Simulation summary

BLYP run on ZrNiGe2 (space group P4/nmm), neutral Zr-on-Ni antisite, 32-atom cell finished: DOS near EF (about ±0.4 eV) = 0.540 states/eV per atom